We ran ωB97X-D3(BJ) on gaseous SnMe2(NMe2)⁻ (singlet, anion of: (dimethylamido)dimethyltin) and found that its ZPE correction is 4.095 eV.

We ran r²SCAN on the 13 O atoms (those within 4 Å of the defect) at an O vacancy holding one H (charge +1; as H on metal; the missing O was bonded to 1 In, 1 Ga and 2 Zn; nearest metals Ga at 1.9 Å, Zn at 2.3 Å, Zn at 2.4 Å, In at 2.5 Å and Zn at 3.2 Å) in amorphous form of InGaZnO$_{4}$ (remark: not checked against measurements; a learned potential made the glass; without the cell's charged background, about 0.2 eV higher per unit of positive charge) and found that its mean O 1s binding energy shift in the initial-state approximation, relative to the same atoms without the defect is 0.08 eV.

When the band of the Hf-O stretch of OH bonded to Hf (one mode per cell) at the reacting site after the step O-HfCl3* + H2O → O-HfCl2(OH)* + HCl (earlier: HfCl4 binds at O-H and loses Cl as HCl) on Q³ α-cristobalite SiO$_{2}$(101) surface (4.9 SiOH nm⁻²) (supercell cross-section 1.6 nm²) is calculated with GGA-PBEsol (remark: the product may have lower forms), the ⟨d⟩ of the stretching bonds is 2.006 Å.

When monolayer α-In$_{2}$Se$_{3}$ (tetrahedral side up) sliding over monolayer α-In$_{2}$Se$_{3}$ (tetrahedral side down) from the AbBcA BaCcB to the AbBcA CbAaC configuration (compressed along the stacking direction at 0.5 GPa, stacking written bottom first, anions in caps) is calculated with LDA (remark: not checked against measurements; a layer's own planes slip at some shifts, so it may keep its form only by symmetry; a change to the β form may be easier than sliding), the interlayer sliding barrier is 31.33 meV per unit cell and the sliding energy barrier per unit area is 2.282 meV/Å².

When the cleavage of the Si–N bond of the silicon nitride cluster model Si(NH$_{2}$)$_{2}$F-NH$_{2}$ by HF in aqueous solution (plus 3 explicit H2O, etchant conc. 1 M, proceeding associatively) is calculated with ωB97M-V/C-PCM//B3LYP-D4 (remark: this method missed its lab check), the Gibbs energy change ΔG for forming the prereaction complex from the separated reactants at 25 °C is 22.4 kJ/mol, the relative Gibbs energy of TS1 (Si-F formation, 25 °C, separated reactants taken as zero) is 30.6 kJ/mol, the relative free energy ΔG of the adduct IM1 at 25 °C (separated reactants taken as zero) is -40.1 kJ/mol, the free energy of intermediate 2 (an adduct) with respect to the isolated reactants at 25 °C is -40.7 kJ/mol, the Gibbs free energy of TS2 (Si–N bond cleavage) relative to the separated reactants at 25 °C is -19.1 kJ/mol and the Gibbs free energy of the product complex relative to the separated reactants at 25 °C is -123.6 kJ/mol.

We ran vdW-DF2 on EtNH2 adsorbed on bare NiSi(010), in the setting Pnma, whose b is the shortest axis (molecular adsorption, coverage 0.89 nm⁻²) (remark: not checked against measurements; the thin slab distorts; the surface is metastable, as it has a lower form) and found that its adsorption energy E$_{ads}$ (negative = exothermic) is -1.04 eV.

We ran r²SCAN on the 96 O atoms in amorphous In-Ga-Zn oxide (In:Ga:Zn = 3:1:2) (defect-free, quenched sample 4) (remark: not checked against measurements; a learned potential made the glass) and found that its mean O 1s core-level binding-energy shift in the initial-state approximation for the 7 sites bonded to 3 In, with respect to the mean of all O sites is -0.33 eV, its initial-state O 1s core-electron binding energy (CEBE) relative to the mean of all O atoms, averaged across the 7 with bonds to 3 In and 1 Ga is 0.18 eV, its initial-state O 1s core-electron binding energy (CEBE) relative to the mean of all O atoms, averaged across the 16 with bonds to 3 In and 1 Zn is 0.04 eV, its mean O 1s core-level binding-energy shift in the initial-state approximation for the 6 sites bonded to 4 In, with respect to the mean of all O sites is -0.02 eV, its average initial-state O 1s binding energy shift of the 5 atoms coordinated by 1 In, 1 Ga and 1 Zn relative to the overall O average is -0.15 eV and its average initial-state O 1s binding energy shift of the 4 atoms coordinated by 1 In, 1 Ga and 2 Zn relative to the overall O average is 0.24 eV.

When one CO molecule in amorphous organosilicate dielectric (SiCOH) averaging 0.33 methyl groups per silicon atom (simulated as Si$_{30}$C$_{10}$O$_{55}$H$_{30}$) (at the bottleneck of one simulation cell, centered 1.78 Å from the nearest atom of the unperturbed glass, shortest guest–host contact O···H 2.46 Å) is calculated with r2SCAN+rVV10 (remark: not checked against measurements; the glass is a bond-switching model; the gas only turns or shifts at the saddle; the top is approximate, as no saddle converged), the permeation activation energy E$_{P}$ (maximum along the most favorable pathway through the glass, measured from the free gas) is 0.00 eV, the diffusion barrier (highest point on the lowest-barrier path through the glass, relative to the lowest-energy site) is 0.25 eV and the zero-point energy (ZPE) correction to the energy barrier for permeation is 0.02 eV.

When O (interstitial) at the CSL interface between WSi$_{2}$(110) (tetragonal) and TaN(0001) (WC prototype, Ta-terminated) (interfacial solute density of one atom per 0.71 nm², 4:9 surface cells in coincidence at 0.2°, TaN side strained by 3.1% and 2.3%) is calculated with GGA-PBEsol (remark: not checked against measurements; an idealized interface, with no sites tried inside the TaN), the E$_{seg}$ at the most stable site, relative to a bulk WSi$_{2}$ interstitial site (negative = bound) is -4.15 eV.

We ran PBEsol + non-self-consistent spin-orbit coupling on rescaled r2SCAN geometries on a free-standing wire, 1.34 nm across and running along [110], of Nb (space group Im-3m, no. 229) (36 atoms per period) (remark: functionals differ widely on its moments) and found that its density of states at the Fermi level is 1.40 states/(eV atom).

We ran harmonic transition-state theory on RPBE//rev-vdW-DF2 on Rh(CH$_{2}$CHCH$_{2}$)$_{3}$* → Rh(CH$_{2}$CHCH$_{2}$)$_{2}$* + CH$_{2}$CHCH$_{2}$* on NH-precovered Rh(111) (3.8 NH/nm²) (cell cross-section 1.57 nm^2) (remark: only an estimate, as no saddle converged; may be too fast, as any rise to the separated fragments isn't counted; the reactant is unbound in this method, so this means little) and found that its log10 of the forward rate constant in s⁻¹ at 200 °C is 7.0, its log10 of the forward rate constant in s⁻¹ at 300 °C is 8.1 and its log10 of the forward rate constant in s⁻¹ at 400 °C is 8.8.

We ran PW6B95-D3(BJ)//ωB97X-D3(BJ) on the gas-phase reaction ZrCl$_{4}$ + CH$_{3}$OH → Zr(CH$_{3}$O)Cl$_{3}$ + HCl (remark: the same calculation in ωB97M-V missed its lab check on activation energies) and found that its singlet TS enthalpy relative to isolated reactants (T = 298 K) is 3.2 kJ/mol.

When gaseous Ru(acac)(CO) (name: (acetylacetonato)(carbonyl)ruthenium) is calculated with ωB97X-D3(BJ), the Hirshfeld atomic charge of Ru is 0.37 e, the Hirshfeld fragment charge q(acac) is -0.23 e, the Hirshfeld charge of the carbonyl ligand is -0.15 e, the Hirshfeld spin population ρ$_{spin}$(Ru) is 1.01, the Hirshfeld spin population on the acetylacetonato ligand is 0.01 and the carbonyl ligand Hirshfeld spin population is -0.02.

When a Ga atom (bonded to 4 O; 2.83 Å from the defect) at interstitial H (charge -1; as a hydroxyl; nearest metals Zn at 2.6 Å, In at 2.6 Å, In at 2.7 Å, Ga at 2.8 Å and Ga at 3.1 Å) in amorphous InGaZnO_x (In/Ga/Zn molar ratio 4/2/3) is calculated with LAK on r2SCAN geometries (remark: such values missed their lab check; a learned potential made the glass; it may ionize in a larger cell; metals trap two of the electrons, and in HSE06 such forms are almost never as stable as charge +1), the ⁷¹Ga quadrupolar coupling constant C_Q is 12.9 MHz.

We ran r2SCAN+rVV10 on one Cu atom on free-standing graphene with a four-atom hole (one C and its three neighbours) (where it lands, in a periodic sheet of 68 atoms) and found that its work function on the side with the atom is 4.58 eV.

When the gas-phase reaction Sn(tBu)(NMe2)3 + H2O → Sn(tBu)(NMe2)2(OH) + HNMe2 is calculated with transition-state theory on ωB97M-V//PBE0-D3(BJ) (remark: not checked against measurements; the reactants first form a complex; the barrier from the reactants' complex may be much higher), the decadic logarithm of the rate per molecule (s⁻¹) at T = 200 °C with 100 Pa of the co-reactant is 2.0, the decadic logarithm of the rate per molecule (s⁻¹) at T = 300 °C with 100 Pa of the co-reactant is 2.0 and the decadic logarithm of the rate per molecule (s⁻¹) at T = 400 °C with 100 Pa of the co-reactant is 2.0.